compound	symmetry	case	functional	work function [eV]
CaGa2Al (001) surface	Pnma, #62	11.2 Å film	BEEF-vdW	3.88